Calculated properties

interstitial hydrogen close to the interface between Al2SiO5 and GaN(0001), interface 2: amorphous Al2SiO5 on the (000-1) N-terminated face of GaN, site 2.3 Å into the Al2SiO5, bonded to 2 O at q = +1, to 1 Al at q = -1 | DFT-HSE06 (remark: one site in one model; the H stays a proton, with its electrons on the stack's own atoms; this method missed its lab check) | isotropic Si-29 hyperfine coupling of the atom with the most spin (charge state 0): -456.5 MHz
C vacancy with added H near the interface of nitrided SiO2 on the polar faces of 4H-SiC, interface 1, nitrided SiO2 against the Si face ((0001)) of 4H-SiC, 3.8 Å into the 4H-SiC | DFT-HSE06 (remark: one site in one model; this method missed its lab check) | isotropic Si-29 hyperfine coupling of the atom with the most spin (charge state +2): -115.6 MHz
O vacancy near the interface of SiO2 on strain-relaxed Si0.75Ge0.25(001), z = 3.1 Å into a-SiO2 (z = 0 at interface 1), bonding neighbors: 2 Si | DFT-HSE06 (remark: one site in one model; this method missed its lab check) | isotropic Si-29 hyperfine coupling of the atom with the most spin (charge state +1): -1198.0 MHz
interstitial O near the interface of Hf0.5Zr0.5O2/SiO2 on Si(001), 0.9 Å into the amorphous SiO2 film, measured from interface 1 (top (001) surface of Si in contact with SiO2), bonds to Si: 2 at charge +1, 2 at charge -2 | DFT-HSE06 (remark: one site in one model; its rebonding leaves an atom further out short of a bond; the defect moves or rebonds away from this site; this method missed its lab check) | isotropic Si-29 hyperfine coupling of the atom with the most spin (charge state -1): -267.3 MHz
V_Si near the Si3N4/Si(001) interface, 2.5 Å deep on the Si side of interface 1, 4 Si bonds at the site | DFT-HSE06 (remark: one site in one model; the carrier is trapped on other atoms nearby; its rebonding leaves an atom further out short of a bond; this method missed its lab check) | isotropic Si-29 hyperfine coupling of the atom with the most spin (charge state +1): -222.4 MHz
near-interface V_O, SiO2 on the polar faces of Al0.25Ga0.75N, Al0.25Ga0.75N(0001) metal face/a-SiO2 interface 1, 3.6 Å into the SiO2, at a site bonded to 2 Si | DFT-HSE06 (remark: one site in one model; this method missed its lab check) | isotropic Si-29 hyperfine coupling of the atom with the most spin (charge state +1): -1114.6 MHz
(V_O + 2H) defect near the interface of Si4O5N2 with the Si(001) substrate, 4.7 Å into the a-Si4O5N2 from interface 1 | DFT-HSE06 (remark: one site in one model; the passivant doesn't stay bonded at the defect; this method missed its lab check) | isotropic Si-29 hyperfine coupling of the atom with the most spin (charge state +1): -1123.2 MHz
oxygen vacancy near the interface between a HfO2/SiO2 stack and Si0.75Ge0.25(001) strained to the silicon lattice, a-SiO2 region, 2.5 Å from interface 1 (top face of Si0.75Ge0.25(001) facing SiO2), 2-fold coordinated to Si | DFT-HSE06 (remark: one site in one model; this method missed its lab check) | isotropic Si-29 hyperfine coupling of the atom with the most spin (charge state +1): -1175.9 MHz
an O vacancy near the interface of HfSiO4 on Si(001), 1.2 Å into the amorphous HfSiO4 from interface 2, the lower (001) face of Si against HfSiO4, at a site bonded to 1 Hf + 1 Si | DFT-HSE06 (remark: one site in one model; this method missed its lab check) | isotropic Si-29 hyperfine coupling of the atom with the most spin (charge state +1): -251.4 MHz
SiO2 on Si(001) (model 3), Si dangling bond (backed by three Si, a centre of the Pb family) with added S near the interface, 0.9 Å into the Si from interface 1 | DFT-HSE06 (remark: one site in one model; the passivant also bonds to other atoms; its rebonding leaves an atom further out short of a bond; this method missed its lab check) | isotropic Si-29 hyperfine coupling of the atom with the most spin (charge state 0): -193.3 MHz
Al dangling bond backed by three N, with the Al replaced by Si, near the Si3N4/polar Al0.25Ga0.75N interfaces, Al0.25Ga0.75N side of interface 1 with Si3N4 (Al0.25Ga0.75N(0001), metal polarity), distance 0.7 Å | DFT-HSE06 (remark: one site in one model; this method missed its lab check) | isotropic Si-29 hyperfine coupling of the atom with the most spin (charge state +1): -663.3 MHz